Computed values

Formula; System; Method; Remark; Result
a-Si3N4 slab terminated by NH2 (4.3 nm⁻²) and NH (4.3 nm⁻²); "reaction N-[C4H8O]* + Mo(NtBu)2(NMe2)2 → N-Mo(NtBu)2(NMe2)* + [C4H8O]NMe2* (Mo(NtBu)2(NMe2)2 = bis(tert-butylimido)bis(dimethylamido)molybdenum) at a full inhibitor layer of butanal (bound by butanal → C4H8O*; 0.9 per nm²), supercell area of 1.16 nm²"; ωB97M-V//r2SCAN+rVV10; "not checked against measurements; from a constrained structure, not a true saddle; its edge-sharing tetrahedra may be unusually reactive; one patch of a glass that a learned potential made; the slab has a lower form"; transition-state energy (relative to the separated reactants) 4.14 eV
amorphous Al2O3 with 7.2 OH per 100 Å² of surface; "reaction MoCl5 → MoCl4* + Cl* at a full inhibitor layer of benzotriazole (bound by benzotriazole + OH* → C6H4N3* + H2O; 3.6 per nm²), supercell area of 1.11 nm²"; HSE06-D3(BJ)//r2SCAN+rVV10; "not checked against measurements; a structure isn't fully relaxed; one patch of a glass that a learned potential made; the slab has a lower form; the top may be a constrained point on the way into the layer"; "transition-state energy (relative to the separated reactants) 2.81 eV; shift of the transition-state energy by the inhibitor (inhibited less uninhibited surface, each at its best site) 4.78 eV"
amorphous SiO2 with 4.1 OH per 100 Å² of surface; "reaction O-H* + Hf(MeCp)2Me(OMe) → O-Hf(MeCp)2(OMe)* + CH4 (Hf(MeCp)2Me(OMe) = methoxo(methyl)bis(methylcyclopentadienyl)hafnium) at a full inhibitor layer of (dimethylamino)trimethylsilane (bound by SiMe3(NMe2) + H* → SiC3H9* + C2H7N; 2.8 per nm²), supercell area of 1.45 nm²"; ωB97M-V//r2SCAN+rVV10; "not checked against measurements; a structure isn't fully relaxed; from a constrained structure, not a true saddle; one patch of a glass that a learned potential made; the slab has a lower form"; "transition-state energy (relative to the separated reactants) 2.48 eV; activation barrier (from the adsorbed state) 3.33 eV; shift of the transition-state energy by the inhibitor (inhibited less uninhibited surface, each at its best site) 3.09 eV"
bare Ru(0001); "reaction RuCp2 → C10H9Ru* + H* (by C-H scission; RuCp2 = bis(cyclopentadienyl)ruthenium) at a full inhibitor layer of acetylacetone (enol) (bound by Hacac → C5H7O2* + ½ H2; 2.5 per nm²), 1.57 nm² cell"; r2SCAN+rVV10; "not checked against measurements; the inhibitors move aside, over an unknown barrier"; "transition-state energy (relative to the separated reactants) 0.65 eV; activation barrier (from the adsorbed state) 1.47 eV; shift of the transition-state energy by the inhibitor (inhibited less uninhibited surface, each at its best site) 2.73 eV; reaction energy (from the separated reactants to the adsorbed products) 0.28 eV"
clean (110) surface of tungsten; "reaction Mo(PhEt)2 → C16H19Mo* + H* (by C-H scission; Mo(PhEt)2 = bis(ethylbenzene)molybdenum) at a full inhibitor layer of 3-hexyne (bound by hexyne → C6H9* + ½ H2; 3.4 per nm²), supercell area of 1.48 nm²"; rev-vdW-DF2//r2SCAN+rVV10; "not checked against measurements; a structure isn't fully relaxed"; "transition-state energy (relative to the separated reactants) 1.35 eV; shift of the transition-state energy by the inhibitor (inhibited less uninhibited surface, each at its best site) 4.60 eV; reaction energy (from the separated reactants to the adsorbed products) 0.82 eV"
amorphous HfO2 with 6.7 OH per 100 Å² of surface; "reaction O-H* + HfCp(NMe2)3 → O-Hf(C5H5)(NMe2)2* + HNMe2 (HfCp(NMe2)3 = (cyclopentadienyl)tris(dimethylamido)hafnium) at a full inhibitor layer of iodoethane (bound by EtI → C2H5* + I*; 1.7 per nm²), less one molecule per cell,, supercell area of 1.19 nm²"; optB88-vdW//r2SCAN+rVV10; "not checked against measurements; one patch of a glass that a learned potential made"; "transition-state energy (relative to the separated reactants) -1.04 eV; activation barrier (from the adsorbed state) 0.51 eV; shift of the transition-state energy by the inhibitor (inhibited less uninhibited surface, each at its best site) 0.69 eV; reaction energy (from the separated reactants to the adsorbed products) -1.43 eV; reaction energy (from the separated reactants to the separated products) -1.14 eV"
amorphous TiO2 with 4.1 OH per 100 Å² of surface; "reaction [C4H9O3P]H* + MoO2Cl2 → [C4H9O3P]MoO2Cl* + HCl at a full inhibitor layer of butylphosphonic acid (bound by BuPO3H2 + OH* → PC4H10O3* + H2O; 3.4 per nm²), supercell area of 1.46 nm²"; optB88-vdW//r2SCAN+rVV10; "not checked against measurements; from a constrained structure, not a true saddle; one patch of a glass that a learned potential made; the products lie above the transition state"; transition-state energy (relative to the separated reactants) -0.39 eV
clean (111) surface of copper; "reaction HfCp(NMe2)3 → C11H22HfN3* + H* (by C-H scission; HfCp(NMe2)3 = (cyclopentadienyl)tris(dimethylamido)hafnium) at a full inhibitor layer of ethanol (bound by EtOH → C2H5O* + ½ H2; 4.7 per nm²), less one molecule per cell,, supercell area of 1.48 nm²"; rev-vdW-DF2//r2SCAN+rVV10; "not checked against measurements; the inhibitors move aside, over an unknown barrier"; "transition-state energy (relative to the separated reactants) 0.63 eV; activation barrier (from the adsorbed state) 1.33 eV; shift of the transition-state energy by the inhibitor (inhibited less uninhibited surface, each at its best site) 0.97 eV; reaction energy (from the separated reactants to the adsorbed products) 0.44 eV"